Relaxed structures from a DFT study of these cases:
- Pd in place of one Ti atom 1.3 Å below the Al-terminated γ-TiAl(110) surface; indices of the four-atom cell
- Pd in place of one Ti atom 4.2 Å below the Al-terminated γ-TiAl(110) surface; indices of the four-atom cell

They can include metastable forms, forms that only their symmetry keeps from distorting, and reference structures, such as a clean host or a free molecule. Many lattices were held, and may come from another functional. Learned potentials proposed many of the starting structures, and made any amorphous part.

A slab (30 Al, 1 Pd and 23 Ti atoms), relaxed in rev-vdW-DF2 with the first 18 atoms held:
54
Lattice="8.5959 0 0 -2.7507 7.9604 0 0 0 24.7" pbc="T T F"
Al 4.298 0 5.5
Al -0.459 1.327 5.5
Al 3.381 2.654 5.5
Al -1.375 3.98 5.5
Al 2.464 5.307 5.5
Al -2.292 6.634 5.5
Ti 1.92 0.663 6.904
Ti 5.759 1.99 6.904
Ti 1.003 3.317 6.904
Ti 4.842 4.644 6.904
Ti 0.086 5.97 6.904
Ti 3.925 7.297 6.904
Al 4.298 0 8.307
Al -0.459 1.327 8.307
Al 3.381 2.654 8.307
Al -1.375 3.98 8.307
Al 2.464 5.307 8.307
Al -2.292 6.634 8.307
Ti 1.923 0.663 9.717
Ti 5.766 1.993 9.74
Ti 4.835 4.641 9.74
Ti 0.083 5.971 9.717
Ti 3.925 7.297 9.722
Ti 1.003 3.317 9.752
Al 4.307 0.009 11.105
Al -0.458 1.336 11.123
Al 3.378 2.653 11.129
Al -1.373 3.98 11.13
Al 2.463 5.298 11.122
Al 6.295 6.625 11.105
Ti 1.911 0.651 12.466
Ti 5.795 2.002 12.534
Ti 4.806 4.632 12.533
Ti 0.094 5.983 12.466
Ti 3.925 7.297 12.48
Ti 1.003 3.317 12.592
Al 4.306 0 13.897
Al -0.46 1.329 13.936
Al 3.365 2.657 13.937
Al -1.36 3.977 13.937
Al 2.464 5.305 13.937
Al 6.295 6.634 13.896
Ti 1.933 0.646 15.25
Ti 0.073 5.988 15.249
Ti 3.925 7.297 15.339
Ti 5.651 1.979 15.395
Ti 4.949 4.655 15.395
Pd 1.003 3.317 15.512
Al -0.441 1.37 16.624
Al 3.31 2.697 16.64
Al -1.305 3.936 16.639
Al 2.447 5.264 16.625
Al -2.212 6.685 16.634
Al 1.467 7.909 16.634

A slab (30 Al, 1 Pd and 23 Ti atoms), relaxed in rev-vdW-DF2 with the first 18 atoms held:
54
Lattice="8.5959 0 0 -2.7507 7.9604 0 0 0 24.7" pbc="T T F"
Al 4.298 0 5.5
Al -0.459 1.327 5.5
Al 3.381 2.654 5.5
Al -1.375 3.98 5.5
Al 2.464 5.307 5.5
Al -2.292 6.634 5.5
Ti 1.92 0.663 6.904
Ti 5.759 1.99 6.904
Ti 1.003 3.317 6.904
Ti 4.842 4.644 6.904
Ti 0.086 5.97 6.904
Ti 3.925 7.297 6.904
Al 4.298 0 8.307
Al -0.459 1.327 8.307
Al 3.381 2.654 8.307
Al -1.375 3.98 8.307
Al 2.464 5.307 8.307
Al -2.292 6.634 8.307
Ti 5.759 1.99 9.725
Ti 4.855 4.658 9.706
Ti 0.086 5.97 9.719
Ti 3.913 7.282 9.706
Ti 1.968 0.677 9.753
Ti 0.955 3.303 9.753
Al 4.318 0.025 11.139
Al 8.098 1.336 11.126
Al 3.42 2.643 11.125
Al 7.2 3.955 11.138
Al 2.474 5.316 11.108
Al 6.294 6.623 11.108
Ti 1.817 0.65 12.497
Ti 1.106 3.328 12.497
Ti 4.824 4.638 12.496
Ti 0.086 5.969 12.501
Ti 3.944 7.299 12.496
Pd 5.761 1.988 12.59
Al 4.325 0.019 13.899
Al 8.099 1.333 13.907
Al 3.421 2.642 13.907
Al 7.195 3.957 13.899
Al 2.481 5.319 13.926
Al 6.286 6.617 13.926
Ti 1.962 0.667 15.29
Ti 0.961 3.308 15.29
Ti 0.086 5.967 15.335
Ti 5.76 1.988 15.405
Ti 4.847 4.66 15.389
Ti 3.922 7.276 15.389
Al -0.439 1.32 16.641
Al 3.362 2.655 16.641
Al -1.357 3.983 16.651
Al 2.433 5.282 16.659
Al -2.261 6.653 16.658
Al 1.53 7.952 16.65
